Computed values

monoclinic As2Ba6Br3N in C2/m, #12 was studied in r2SCAN+rVV10, where its nearest-neighbour Ba–N distance equals 2.84 angstrom, its nearest-neighbour Ba–As distance equals 3.20 angstrom and its nearest-neighbour Ba–Br distance equals 3.39 angstrom.

RbSb(AsO4)2 in P-3 was studied in DFT (r2SCAN), where its hull distance equals 0.0 meV/atom, its E_coh equals 4.17 eV per atom, its mass per unit volume equals 4.18 g/cc and its formation energy with SOC equals -1.522 eV per atom.

Within DFT (r2SCAN), triclinic Au2Ga3Mg4 in P-1, #2 is found to have an average QTAIM charge of Mg of 1.55 e, an average QTAIM charge of Au of -2.03 e and an average QTAIM charge of Ga of -0.72 e.

Within DFT (r2SCAN), Cu4Zn3Ga in P4/mmm is found to have a position of the reflectivity dip of 620 nm and a reflectance at the dip of 44 %.